{"compound": "(2×1) Si(100) with F on every dimer atom, one each", "system": "etch step Cl(g) → Cl (on its neighbour Si), with none of the surface's bonds parted (the first reaction of Cl• near the Si-Si back bond of (*Si)2SiF2; once the site has reacted with 1 F2), simulation cell with a 1.18 nm² cross-section parallel to the surface", "method": "HSE06-D3(BJ)//r2SCAN+rVV10", "remark": "not checked against measurements; the path was followed in a higher electronic state; without the halogen atom's spin-orbit coupling", "reaction energy (from the separated reactants to the product) [eV]": -1.32}
{"compound": "gaseous ZnMe(OSiMe3)", "system": "name: methyl(trimethylsiloxo)zinc", "method": "G0W0@ωB97X-D3(BJ)//ωB97X-D3(BJ)", "remark": "not checked against measurements", "binding energy of occupied level 2 (counted from the highest, with levels of like energy grouped) [eV]": 11.0, "binding energy of occupied level 3 (counted from the highest, with levels of like energy grouped) [eV]": 11.7, "binding energy of occupied level 4 (counted from the highest, with levels of like energy grouped) [eV]": 12.7, "binding energy of occupied level 5 (counted from the highest, with levels of like energy grouped) [eV]": 13.3, "binding energy of occupied level 6 (counted from the highest, with levels of like energy grouped) [eV]": 13.7, "binding energy of occupied level 7 (counted from the highest, with levels of like energy grouped) [eV]": 14.0}
{"compound": "bixbyite In2O3", "system": "Mg_In–Ti_In center, charge 0, on the In site with 6 O at 2.18 Å and the In site with 6 O at 2.13 to 2.23 Å, atom: O with 1 Ti at 2.06 Å, 2 In at 2.13 to 2.20 Å and 1 Mg at 2.15 Å, 2.1 Å from the defect", "method": "HSE06 ΔSCF on r2SCAN geometries", "remark": "such values missed their lab check", "core-level O 1s binding-energy shift (relative to the perfect crystal) [eV]": -0.22}
{"compound": "NiAl", "space_group": "Pm-3m, #221", "system": "relaxed (110)[001] shear, constant hydrostatic P = 4 GPa, stress and strain measured from the pressurized state", "method": "DFT (r2SCAN)", "remark": "past the first instability in r2SCAN", "lowest phonon frequency (over a small supercell's wavevectors without the translations, negative if imaginary, at 21% shear strain) [THz]": -1.66}
{"compound": "Ge", "system": "C_Ge–P_Ge center, spin state with total moment 1 μB for defect charge 0 and 0 μB for defect charge -1", "method": "DD-r2SCAN + one-dimensional multiphonon theory with HSE06 coupling", "remark": "the pair isn't bound at some charges; from an extrapolated curve; other routes probably dominate; such values missed their lab check badly, and real capture can be far faster", "direct multiphonon capture cross-section at 300 K (hole capture at charge -1) [cm²]": 1.3e-18}
{"compound": "amorphous 2:1:2 indium-gallium-zinc oxide", "system": "O atom (bonded to 1 In, 1 Ga and 1 Zn; 3.58 Å from the defect) at an O vacancy (charge 0; the missing O was bonded to 2 In and 1 Ga; nearest metals In at 1.5 Å, In at 2.0 Å, Ga at 2.1 Å, Ga at 3.2 Å and Zn at 3.4 Å)", "method": "LAK on r2SCAN geometries", "remark": "such values missed their lab check; a learned potential made the glass", "quadrupole coupling C_Q of ¹⁷O [MHz]": -3.31}
{"compound": "third intermediate in the aqueous cleavage of the Si-N bond of Si(NH2)3-N(CH3)SiH3 (a cluster model of SiCN) by HF with H3O⁺", "system": "3 further explicit waters, etchant at 1 mol/L, its parts already together, associative path; at this point: adduct", "method": "B3LYP-D4/C-PCM", "Si-O distance (new bond) [Å]": 1.637, "angle between the new bond and the bond to the leaving group [degrees]": 124}
{"compound": "bixbyite Y2O3", "system": "Mg_Y–V_Y center, at the energy minimum of the migration path", "method": "DFT (r2SCAN)", "remark": "the pair may not be bound; a rival form or path lies close; an unsure charge correction; not checked against measurements", "relaxation volume (charge -4, Fermi level at the valence band top) [Å³]": 9.9, "relaxation volume (charge -4, Fermi level at the conduction band bottom) [Å³]": -7.5}
{"compound": "zinc-blende SiGe", "space_group": "F-43m", "system": "Co on Si's site, an ordered alloy, charge -2, spin 3/2, about Td symmetry, nucleus: Co with 4 Ge at 2.36 Å, part of the defect and with the most spin", "method": "DD-PBE0 on HSE06 geometries", "remark": "not checked against measurements", "quadrupole coupling eQVzz/h of ⁵⁹Co [MHz]": 0.00}
{"compound": "free-standing Hf0.5Zr0.5O2 slab (parent phase: polar orthorhombic Pca21, orientation: (001), cation layers: 6)", "system": "c as polar axis, alternating Hf and Zr planes, 1×2 cell, positive face terminated by 2 OH⁻ and negative face by 2 H⁺, 2 Nd for Hf with 1 O vacancy per cell of 53 Å², dopants in the outermost cation layer on the positive side", "method": "r2SCAN on r2SCAN+rVV10 geometries", "remark": "not checked against measurements; includes a lasting rearrangement of the host", "solution energy (taking up hexagonal Nd2O3 and giving off monoclinic HfO2) [eV per Nd]": -0.638}
{"compound": "Si3H8* → SiH3SiH2* + SiH3* on tetragonal WSi2(112) (Si-terminated) with 9.6 CO/nm² preadsorbed", "system": "1.24 nm² of surface per periodic cell", "method": "harmonic transition-state theory on rev-vdW-DF2", "remark": "this method missed its lab check on clean surfaces' barriers; the surface itself rearranges; the layer rearranges into a lower form than its reference; the layer has a lower arrangement that the search missed; counts from the reactant's rearranged layer; the search may have missed a lower arrangement of the layer; may include a further rebuilding of the surface; the layer is metastable; a lower path may have been missed; no saddle, and the path may rise further", "log10 of the forward rate constant in s⁻¹ (200 °C)": -15.4, "log10 of the forward rate constant in s⁻¹ (300 °C)": -10.3, "log10 of the forward rate constant in s⁻¹ (400 °C)": -6.7}
{"compound": "amorphous Ga-Zn oxide (Ga:Zn = 5:1)", "system": "O atom (of a hydroxyl; neighbours Ga at 1.87 Å (which has 5 O), Ga at 1.94 Å (5 O); H at 0.994 Å; 0.99 Å from the defect) at interstitial H (charge +1; as a hydroxyl; nearest metals Ga at 2.4 Å, Ga at 2.4 Å, Ga at 2.6 Å, Zn at 2.7 Å and Zn at 3.1 Å), 1 eV broadening, energy scale calibrated to ZnO's measured peak", "method": "r2SCAN with half a core hole", "remark": "not checked against measurements; a learned potential made the glass", "peak cross-section of the O K-edge absorption (1st of 2 peaks) [Mb]": 0.80, "peak cross-section of the O K-edge absorption (2nd of 2 peaks) [Mb]": 1.36}
{"compound": "4H-SiC", "system": "Mg_Si–Ti_Si center, kk configuration on Si sites, total magnetic moment 2 μ_B for q = 0 and 1 μ_B for q = -1", "method": "DD-r2SCAN", "remark": "the spin is unsure; such values missed their lab check", "emission width at 0 K (electron capture at charge 0) [eV]": 0.35, "emission width at 0 K (hole capture at charge -1) [eV]": 0.33}
{"compound": "the gas-phase protolysis Al(OH)Cl2 + H2O → Al(OH)2Cl + HCl", "method": "ωB97X-D3(BJ)", "Al-O distance (new bond in the first product) [Å]": 1.68, "Al-O Mayer bond order (new bond in the first product)": 1.26, "Hirshfeld charge on the Al in the first product [e]": 0.67, "H-Cl distance (new bond in the second product) [Å]": 1.28, "H-Cl Mayer bond order (new bond in the second product)": 0.99}
{"compound": "GaSb (space group F-43m) doped with Ge to 1.1×10²¹ cm⁻³ (6.25% substitution of Sb)", "system": "neutral dopants in a periodic supercell, lattice constants fixed at the undoped r2SCAN+rVV10 values, without SOC", "method": "LAK on r2SCAN geometries", "remark": "not checked against measurements", "band velocity relative to the undoped band's (corrected for the array's band folding, at the Fermi surface)": 1, "spectral weight kept by the unfolded band (at the Fermi surface) [%]": 97, "share of the band on Ge (at the Fermi surface) [%]": 4.7, "share of the band on the replaced atom before doping (at the Fermi surface) [%]": 4.7}
{"compound": "transition state of the gas-phase reaction Hf(CH3O)(MeCp)2(CH3) + cyclo[NHSiH2NHSiH2] → Hf(NHSiH2NHSiH2(cyclo[C(CH3)CHCHCHCH]))(CH3O)(MeCp)(CH3)", "system": "singlet path; second reactant: a molecular model of a silazane ring of two Si; surface modeled: silicon nitride", "method": "ωB97X-D3(BJ)", "remark": "another of the model's groups binds in the highest saddle, which may lie too low", "magnitude of the imaginary frequency [cm-1]": 82, "Hf-Si distance (additional bond between the two reactants) [Å]": 2.98, "Hf-Si Mayer bond order (additional bond between the two reactants)": 0.20, "Hf-H distance (additional bond between the two reactants) [Å]": 2.20, "Hf-H Mayer bond order (additional bond between the two reactants)": 0.21, "C-Si distance (additional bond between the two reactants) [Å]": 2.57}